Calculated properties

Formula  Space group  Case  Theory  Remark  Result
TaRuCo  P6_3/mmc, No. 194  +3% strain applied along the [0001] axis  HSE06  -  minimum optical phonon frequency ω_min at the Γ point (imaginary modes negative) 102.6 cm⁻¹
MgAgZn2  P4/mmm, No. 123  lattice fixed to that of MgPdZn2  r2SCAN  -  density of states N(E) averaged over approximately EF ± 0.2 eV 0.269 states/eV per atom; average band velocity magnitude at EF 12.08 10⁵ m/s; direction-averaged Drude plasma frequency 9.019 eV; ħω_p,ab 9.260 eV; c-axis Drude plasma frequency 8.516 eV; direction-averaged resistivity scaling figure of merit (ρ0λ) 8.267 10⁻¹⁶ Ω m²
BeCd3S2Te2  Fmm2  -  PET-OMAD-S (machine-learned potential)  without LO-TO splitting  highest phonon wavenumber at q = 0 (without LO–TO splitting) 496 cm⁻¹
FeCo4Ge3  P4/mmm, No. 123  -  HSEsol  -  volume 11.7 Å³ per atom
CsMgAuS2  Cmme  -  PBEsol  -  Debye temperature from elastic wave velocities 158.8 K
GeP2  Pa-3, No. 205  pressure: 16 GPa  MACE-MPA-0 (machine-learned potential)  without LO-TO splitting  highest phonon wavenumber at q = 0 (without LO–TO splitting) 519 cm⁻¹
ordered CdS0.25Se0.75  R3m, No. 160  -1% equibiaxial strain in (0001)  HSE06  without LO-TO splitting  highest phonon wavenumber at q = 0 (without LO–TO splitting) 277 cm⁻¹
ordered Cd0.5Hg0.5TlCl  P-4m2, No. 115  -  LDA  doubtful: it includes the strain energy of another functional's geometry  enthalpy of mixing ΔH_mix from the P4/nmm end members HgTlCl and CdTlCl -14.39 meV per atom